## gas-phase silylation Cu(iPr-amd) + SiH2Cl2 → Cu(SiHCl2) + HiPr-amd, HiPr-amd: N,N'-diisopropylacetamidine, iPr-amd: N,N'-diisopropylacetamidinate
r2SCAN-D4//ωB97X-D3(BJ) results
remark: not checked against measurements
reaction enthalpy at 298 K: -15.3 kJ/mol

## the gas-phase oxygen transfer CuI + N2O → CuOI + N2
r2SCAN-D4//ωB97X-D3(BJ) results
remark: the same calculation in ωB97M-V missed its lab check on transition metals' reaction enthalpies
reaction enthalpy at 298 K: -53.6 kJ/mol

## reaction of HfI<sub>4</sub> with H<sub>2</sub>O<sub>2</sub> to form Hf(OOH)I<sub>3</sub> and HI in the gas phase
ωB97M-V//ωB97X-D3(BJ) results
remark: this method missed its lab check on transition metals' reaction enthalpies
reaction enthalpy at 298 K: -21.1 kJ/mol
Gibbs energy of reaction at 100 °C and 1 bar: -23.5 kJ/mol
Gibbs energy of reaction at 200 °C and 1 bar: -24.5 kJ/mol
Gibbs energy of reaction at 300 °C and 1 bar: -25.8 kJ/mol
Gibbs energy of reaction at 400 °C and 1 bar: -27.2 kJ/mol

## reaction of RhF<sub>6</sub> with CH<sub>3</sub>OH to form Rh(CH<sub>3</sub>O)F<sub>5</sub> and HF in the gas phase
r2SCAN-D4//ωB97X-D3(BJ) results
remark: the same calculation in ωB97M-V missed its lab check on transition metals' reaction enthalpies; spin-contaminated; a ground state's spin is unsure
reaction enthalpy at 298 K: -63.8 kJ/mol

## the gas-phase ligand exchange NiCl2 + GeH4 → NiHCl + GeH3Cl
PBE0-D3(BJ)//ωB97X-D3(BJ) results
remark: not checked against measurements
reaction enthalpy at 298 K: 79.3 kJ/mol

## the gas-phase ligand exchange MoBr4 + SiH2Cl2 → MoHBr3 + SiHBrCl2
PBE0-D3(BJ)//ωB97X-D3(BJ) results
remark: not checked against measurements
reaction enthalpy at 298 K: 32.3 kJ/mol

## gas-phase ligand exchange W((CH3)3CN)2(N(CH3)2)2 + BH3 → WH((CH3)3CN)2(N(CH3)2) + BH2N(CH3)2
r2SCAN-D4//ωB97X-D3(BJ) results
remark: not checked against measurements
reaction enthalpy at 298 K: -102.6 kJ/mol

## gas-phase silylation reaction MoO<sub>2</sub>I<sub>2</sub> + SiH<sub>2</sub>Cl<sub>2</sub> → MoO<sub>2</sub>(SiHCl<sub>2</sub>)I + HI
CCSD(T)//ωB97X-D3(BJ) results
remark: not checked against measurements; a species has a lower, rearranged form
reaction enthalpy at 298 K: 121.9 kJ/mol

## bimolecular gas-phase exchange PtCl2(CO)2 + In(CH3)3 → Pt(CH3)Cl(CO)2 + In(CH3)2Cl
ωB97M-V//ωB97X-D3(BJ) results
remark: not checked against measurements
reaction enthalpy at 298 K: -99.2 kJ/mol
Gibbs energy of reaction at 100 °C and 1 bar: -99.0 kJ/mol
Gibbs energy of reaction at 200 °C and 1 bar: -99.0 kJ/mol
Gibbs energy of reaction at 300 °C and 1 bar: -99.0 kJ/mol
Gibbs energy of reaction at 400 °C and 1 bar: -98.9 kJ/mol

## the gas-phase protolysis Al(CH3)3 + CH3C(O)OH → Al(CH3C(O)O)(CH3)2 + CH4
CCSD(T)//ωB97X-D3(BJ) results
reaction enthalpy at 298 K: -225.1 kJ/mol

## vapor-phase ligand metathesis of TaH<sub>2</sub>I<sub>3</sub> with BH<sub>3</sub> giving TaH<sub>3</sub>I<sub>2</sub> and BH<sub>2</sub>I
ωB97M-V//ωB97X-D3(BJ) results
remark: not checked against measurements
reaction enthalpy at 298 K: 71.2 kJ/mol
Gibbs energy of reaction at 100 °C and 1 bar: 57.3 kJ/mol
Gibbs energy of reaction at 200 °C and 1 bar: 53.0 kJ/mol
Gibbs energy of reaction at 300 °C and 1 bar: 48.6 kJ/mol
Gibbs energy of reaction at 400 °C and 1 bar: 44.0 kJ/mol

## vapor-phase ligand metathesis of NiCl<sub>2</sub> with In(CH<sub>3</sub>)<sub>3</sub> giving Ni(CH<sub>3</sub>)Cl and In(CH<sub>3</sub>)<sub>2</sub>Cl
PW6B95-D3(BJ)//ωB97X-D3(BJ) results
remark: not checked against measurements
reaction enthalpy at 298 K: -4.8 kJ/mol

## the gas-phase ligand exchange Ga(C2H5)3 + Ga(CH3)3 → Ga(C2H5)2(CH3) + Ga(C2H5)(CH3)2
PBE0-D3(BJ)//ωB97X-D3(BJ) results
remark: not checked against measurements
reaction enthalpy at 298 K: -0.5 kJ/mol

## bimolecular oxidative-addition reaction between RuCl2(CO)2(g) and H2O(g) producing RuH(OH)Cl2(CO)2(g)
PBE0-D3(BJ)//ωB97X-D3(BJ) results
remark: the same calculation in ωB97M-V missed its lab check on transition metals' reaction enthalpies
reaction enthalpy at 298 K: 103.1 kJ/mol

## the gas-phase protolysis ScCp2Cl + CH3OH → Sc(CH3O)Cp2 + HCl
r2SCAN-D4//ωB97X-D3(BJ) results
remark: the same calculation in ωB97M-V missed its lab check on transition metals' reaction enthalpies
reaction enthalpy at 298 K: 47.8 kJ/mol

## the gas-phase oxidative addition MoBr4 + CH3OH → MoH(CH3O)Br4
PW6B95-D3(BJ)//ωB97X-D3(BJ) results
remark: the same calculation in ωB97M-V missed its lab check on transition metals' reaction enthalpies
reaction enthalpy at 298 K: 102.7 kJ/mol